{"formula": "ordered PtSe₁.₂Te₀.₈", "sg": "P1̄", "case": "Br substitutional on Se (site 2 of 3), sublattice concentration 1/12", "xc": "rVV10", "substitution energy [eV]": 0.15}
{"formula": "orthorhombic CdP₂", "case": "Au substitutional on Cd, sublattice concentration 1/8", "xc": "DFT (LDA)", "remark": "doubtful: it includes the strain energy of another functional's geometry", "substitution energy [eV]": 0.83}
{"formula": "Mg3Zn4Se7", "sg": "R3m", "case": "Bi substituting for Se (site 7 of 7), 1 in 21", "xc": "r2SCAN+D4", "substitution energy [eV]": 4.12}
{"formula": "Pd₈PtSr₃", "sg": "C2/m", "case": "Ag substitutional on Pd (7-fold site), sublattice concentration 1/24", "xc": "OFR2", "remark": "doubtful: it includes the strain energy of another functional's geometry", "substitution energy [eV]": 0.30}
{"formula": "Cu3AsSe4", "sg": "I-42m", "case": "S substituting for Se, 1 in 16", "xc": "PET-MAD-S 1.6 (machine-learned potential)", "substitution energy [eV]": -0.19}
{"formula": "WRuO₅", "sg": "Amm2", "case": "P substitutional on O (next to 2 Ru and 1 W), sublattice concentration 1/20", "xc": "AM05", "remark": "doubtful: it includes the strain energy of another functional's geometry", "substitution energy [eV]": 3.99}
{"formula": "Cu₃AsS₄", "sg": "I4̄2m", "case": "Si substitutional on As, sublattice concentration 1/4", "xc": "PET-MAD-S 1.6 (machine-learned potential)", "substitution energy [eV]": -2.13}
{"formula": "WO₃", "sg": "P6₃/mcm", "case": "S substitutional on O (next to 1 W), sublattice concentration 1/18", "xc": "DFT (r2SCAN)", "substitution energy [eV]": 3.24}
{"formula": "WC-type ZrTe", "case": "W substitutional on Zr, sublattice concentration 1/18", "xc": "rev-vdW-DF2", "remark": "doubtful: it includes the strain energy of another functional's geometry", "substitution energy [eV]": 4.35}
{"formula": "Ti4Pt3", "sg": "R-3", "case": "Mo substituting for Ti (site 2 of 3), 1 in 16", "xc": "DFT (r2SCAN)", "substitution energy [eV]": 0.17}
{"formula": "WNb₅C₂N₄", "sg": "P3m1", "case": "P substitutional on N (site 4 of 4), sublattice concentration 1/16", "xc": "optB88-vdW", "remark": "doubtful: it includes the strain energy of another functional's geometry", "substitution energy [eV]": 3.54}
{"formula": "Ga₄CaO₇", "sg": "C2/c", "case": "Be substitutional on Ga (site 2 of 2), sublattice concentration 1/8", "xc": "DFT (r2SCAN)", "substitution energy [eV]": 1.23}